Calculated properties

r2SCAN predicts that W at the Σ3 symmetric tilt boundary with (112) boundary plane and [1-10] tilt axis in fcc Ir (most stable site, one solute atom per 0.72 nm²) has a shortest W-Ir distance from the solute of 2.65 Å, a Bader charge of the W solute of 1.35 e and a Voronoi volume of the W solute of 14.0 Å³.